According to r2SCAN+rVV10, Ag₂Br₈IrNa (space group P1̄, No. 2) has a net moment of 0.00 μB/atom.

According to r2SCAN+rVV10 with HSE06 band edges, a Pr antisite on the Cs site (Pr_Cs) in Cs₃PmPr₂S₆ (space group C2/m, No. 12) (site 2a at 0 0 0) (remark: further charges may be stable) has a unpaired electrons outside 4f shells (charge +2) of 0.00 and a unpaired electrons outside 4f shells (charge +1) of 1.

According to r²SCAN, tetragonal CaSi₂(101) (terminated by Ca over Si) has a work function of 2.72 eV.

According to RPA+ on HSE06's orbitals, F migration by the interstitial mechanism in Al2O3 (corundum, charge -1) (remark: this method missed its lab check) has a migration barrier (in all three dimensions) of 2.45 eV.

According to r2SCAN+rVV10, a neutral S vacancy in KCeSiS4 (space group P21/m) (site 4f at 0.5 0.0 0.23, S-rich) has a unrelaxed formation energy of 3.50 eV and a change of net moment of 0.0 μB.

According to r2SCAN+rVV10, the (010) surface of Ba2SiS4 (space group Pnma) (ending in half a plane of S over Ba2SiS2) has a filled surface states above valence top of 0.22 eV and a tensile surface stress averaged over directions of 0.0 N/m.

At the r²SCAN level, the (10-1) surface of KHTeOF4 (space group P21) (ending in 2 F over Te, from the bulk band edges) shows an ionization energy of 7.50 eV.

At the r2SCAN+U level, Cl₆LiRb₂V(010) (space group C2/m, No. 12) (terminated by 2 Cl over Rb₂LiVCl₂, from the bulk band edges) shows an electron affinity of 5.29 eV.

At the r2SCAN with HSE06 band edges level, a Hg antisite on the Zn site (Hg_Zn) in ordered Hg₀.₅Zn₀.₅S (space group Pmn2₁, No. 31) (in the growth that favours it most) shows a formation energy with Fermi level at valence band top (charge 0) of 0.09 eV.

At the HSE06 level, Ag₃CsSe₂(201̄) (space group C2/m, No. 12) (terminated by Ag over AgSe, from the bulk band edges) shows an ionization energy of 4.61 eV.

At the r2SCAN+rVV10 with HSE06 band edges level, Li at the Zn position (Li_Zn) in CdSTe₄Zn₄ (space group Imm2, No. 44) (site 4d at 0 0.41 0.05) shows a transition level above valence band (0/-1) of 0.05 eV and a transition level below conduction band (0/-1) of 1.97 eV.

According to r2SCAN with HSE06 band edges, a Pt vacancy defect (Vac_Pt) in P₂PtSi₃ (space group P1, No. 1) (site 1a at 0 0 0, in the growth that favours it most) has a formation energy with Fermi level at valence band top (charge -4) of 7.71 eV.

According to r²SCAN, MnTe₂Zr₆(0001) (space group P6̄2m, No. 189) (terminated by Zr₃Mn over Zr₃Te₂) has a work function of 3.29 eV.

At the r2SCAN with HSE06 band edges level, Ga on Mg's site in CuMg2GaSe4 (space group I-42m) (in the growth that favours it most) (remark: further charges may be stable) shows a formation energy with Fermi level at valence band top (charge +1) of -1.03 eV and a formation energy with Fermi level at valence band top (charge -1) of 3.27 eV.

At the r2SCAN+rVV10 level, a randomly mixed alloy of GeₓSn₁₋ₓSe (x = 0.625) (space group Pnma, No. 62) shows a mean nearest neighbour distances (Ge–Se) of 2.57 Å and a mean nearest neighbour distances (Sn–Se) of 2.76 Å.

According to HSE06, a H interstitial defect (Hᵢ) in Ir₃Si₅ (space group P2₁/c, No. 14) has a transition level above valence band (+1/-1) of 1.20 eV and a transition level below conduction band (+1/-1) of 0.30 eV.